DFT results

compound, system, theory, remark, one-third of the trace of the ¹H hyperfine tensor [MHz], principal hyperfine parameter Aii of ¹H (smallest in magnitude) [MHz], second-strongest principal hyperfine coupling to the hydrogen-1 nucleus [MHz], principal value of A(¹H) with the largest magnitude [MHz]
a-InGaZnO4 (cooling rate 3 K/ps), "H atom (neighbours Zn at 1.57 Å (which has 3 O), Zn at 1.80 Å (3 O); nearest O at 2.19 and 2.84 Å) at an O vacancy holding one H (charge 0; as H on metal; the missing O was bonded to 2 In and 1 Zn; nearest metals In at 1.9 Å, In at 2.1 Å, Zn at 2.1 Å, Ga at 3.3 Å and Zn at 3.4 Å)", r2SCAN meta-GGA, not checked against measurements; a learned potential made the glass; it may ionize in a larger cell; this form is never the stable one in HSE06, 80.6, 76.5, 77.1, 88.1
a-In-Ga-O (cation ratio In:Ga = 1:2), "H atom (neighbours Ga at 1.62 Å (which has 4 O), Ga at 1.93 Å (5 O); nearest O at 2.44 and 2.59 Å) at an O vacancy holding one H (charge 0; as H on metal; the missing O was bonded to 3 Ga; nearest metals Ga at 1.6 Å, Ga at 2.2 Å, Ga at 2.6 Å, Ga at 2.8 Å and Ga at 3.1 Å)", r2SCAN meta-GGA, not checked against measurements; a learned potential made the glass; this form is never the stable one in HSE06, 27.7, 26.6, 27.0, 29.4
amorphous Ga2O3, "H atom (neighbours Ga at 1.58 Å (which has 2 O); nearest O at 2.26 and 2.66 Å) at an O vacancy with one H 2.1 Å away (charge 0; as H on metal; the missing O was bonded to 2 Ga; the metals nearest to the vacant site are Ga at 1.2 Å, Ga at 2.2 Å, Ga at 3.2 Å, Ga at 3.5 Å and Ga at 3.5 Å)", LAK on r²SCAN geometries, not checked against measurements; a learned potential made the glass; this form is never the stable one in HSE06, 295, 291, 297, 298
non-crystalline In–Ga–Zn oxide with [In]:[Ga]:[Zn] = 1:4:1, "H atom (neighbours Ga at 1.60 Å (which has 3 O), Ga at 2.07 Å (3 O); nearest O at 2.62 and 2.81 Å) at an O vacancy holding one H (charge 0; as H on metal; the missing O was bonded to 2 Ga and 1 Zn; nearest metals Ga at 1.8 Å, Ga at 1.9 Å, Zn at 2.1 Å, Zn at 3.5 Å and In at 3.7 Å)", HSE06 on r²SCAN geometries, not checked against measurements; a learned potential made the glass; it may ionize in a larger cell; this form is never the stable one in HSE06, -22.8, 8.2, -38.3, -38.5
non-crystalline In–Ga–Zn oxide with [In]:[Ga]:[Zn] = 1:3:2, "H atom (neighbours Ga at 1.55 Å (which has 3 O); nearest O at 2.48 and 2.49 Å) at an O vacancy with one H 3.9 Å away (charge 0; as H on metal; the missing O was bonded to 2 Ga and 1 Zn; the metals nearest to the vacant site are Zn at 1.4 Å, Ga at 1.9 Å, Ga at 2.3 Å, Zn at 3.1 Å and Zn at 3.7 Å)", HSE06 on r²SCAN geometries, not checked against measurements; a learned potential made the glass; this form is never the stable one in HSE06, 1.4, 0.5, 0.6, 3.1
amorphous In-Ga oxide (In:Ga = 1:5), "H atom (neighbours Ga at 1.61 Å (which has 4 O); nearest O at 2.71 and 2.81 Å) at an O vacancy holding one H (charge 0; as H on metal; the missing O was bonded to 1 In and 2 Ga; nearest metals Ga at 1.9 Å, In at 2.2 Å, Ga at 2.3 Å, Ga at 3.1 Å and Ga at 3.5 Å)", LAK on r²SCAN geometries, not checked against measurements; a learned potential made the glass; this form is never the stable one in HSE06, 2.7, 1.8, 1.9, 4.3